First-principles data

We ran r2SCAN+U and HSE06 on tetragonal La2CoTi3O10 (I-4m2) and found that its elastic tensor component C11 is 336 GPa, its elastic tensor component C12 is 89.5 GPa, its elastic tensor component C13 is 112 GPa, its elastic tensor component C33 is 161 GPa, its elastic tensor component C44 is 64.4 GPa and its elastic tensor component C66 is 99.1 GPa.